| formula | space group | system | theory | result |
|---|---|---|---|---|
| Ge5Si7 | Cm | +0.5% biaxial strain in the (001) plane | PBE | computed minimum vertical band gap 0.735 eV |
| CrCuTe2 | P4/mmm | - | r²SCAN | total magnetic moment per atom 0.90 Bohr magnetons per atom |
| Hf3Si3N8 | Pm | - | WC | computed electronic band gap 2.16 eV |
| YInGa2N4 | #47 | under an applied pressure of 15 GPa | PET-MAD-S 1.6 (machine-learned potential) | volume 11.0 Å³ per atom |
| beta-trigermanium tetranitride | #176 | -1.6% [0001] uniaxial strain | r²SCAN | computed minimum vertical band gap 2.694 eV |
| Sn2Ge2SeS2Te | #1 | - | PBEsol | E_f -0.28 eV/atom |
| Y2Sc2BN5 | #139 | - | PBE | crystallographic density D_x 4.627 g cm⁻³; avg. NN distance r_NN 1.939 Å; lattice parameter along the a axis 3.431 Å; lattice parameter c 21.25 Å; average of the 2 shortest interatomic distances from the B site 1.489 Å |
| arsenic (As) | - | 2D form, +1% equibiaxial in-plane strain | PBEsol | IP 4.12 eV |
| RbVReO6 | #46 | - | PBE+U | largest local magnetic moment (spin contribution) 1.000 μB |
| CSnO4 | #5 | - | optB88-vdW | m_h* (harmonic average over directions) 2.733 m₀ |
| Al4PAs3 | Pmm2 | - | PET-MAD-S 1.6 (machine-learned potential) | Debye temperature derived from elastic moduli 412.5 K |
| SrAl2ZrO6 | #155 | - | PBE | electron effective mass 1.89 m₀ |